Simulation summary

Within ωB97X-D3(BJ), the vapor-phase conversion of HfF4 and CH3 into HfF3 and CH3F by an abstraction mechanism is found to have a bond length r(Hf–F) (reactant 1, reacting bond) of 1.90 Å, a Mayer bond order (MBO) of the reactive Hf–F bond in the first reactant of 0.98 and a first reactant's Hirshfeld charge on hafnium of 1.07 e.
a free pair of neutral krypton and lutetium atoms (lowest-energy electronic solution found, vs. two non-interacting atoms) was studied in scalar-relativistic LDA (remark: not checked against measurements), where its interaction energy at a separation of 0.8 Å equals 526.0 eV, its interaction energy at a separation of 0.9 Å equals 328.0 eV, its interaction energy at a separation of 1 Å equals 209.5 eV, its interaction energy at a separation of 1.1 Å equals 137.2 eV, its interaction energy at a separation of 1.2 Å equals 91.52 eV and its interaction energy at a separation of 1.3 Å equals 61.69 eV.
Within r2SCAN ΔSCF on r2SCAN+rVV10 geometries, a Cl atom (bonded to Al, and to Ga of the surface) of intact adsorbed AlCl3 on amorphous InGaZnO4 with 6.9 OH per nm² (coverage 0.86 per nm²) (remark: its lab check passed, but had no case like this; one small patch, and a learned potential made the glass; the surface is metastable, as it has a lower form; a bond of the surface opens) is found to have a binding energy Eb of the chlorine 2p3/2 level with respect to the vacuum level of the surface without adsorbates (calibrated to one measured line) of 204.04 eV.
a free pair of neutral boron and neon atoms (lowest electronic state found, classical scattering, repulsive part of the potential, vs. center-of-mass energy) was studied in scalar-relativistic CCSD(T) (remark: not checked against measurements), where its MTCS at 100 eV equals 1.28 Å² and its MTCS at 300 eV equals 0.673 Å².